Computed values

compound  space group  case  functional  remark  electron band mass [m_e]
AlIn3As2Sb2  #156  -  MGGAC  -  0.10
Ta2O5  #55  ε_[100] = +2%, uniaxial  DFT (r2SCAN)  -  0.72
Lu2CCl2  R-3m  -  r²SCAN+D3(BJ)  -  0.50
SrBa2Cl6  #189  -  AM05  -  0.59
HgMg3S3Se  #38  -  PBEsol+U  -  0.17
MgSr2BaTe4  #10  -  DFT (r2SCAN)  doubtful  0.21
YLi2NaP2  #164  -  TASK  -  0.46
C8H9IN2O3  P-1  -  DFT-LDA  doubtful  3.60